RuLi₃Na₂O₄ in C2; HSE; average distance between Li and its 4 nearest neighbours 2.052 angstrom; average distance between Na and its 4 nearest neighbours 2.225 angstrom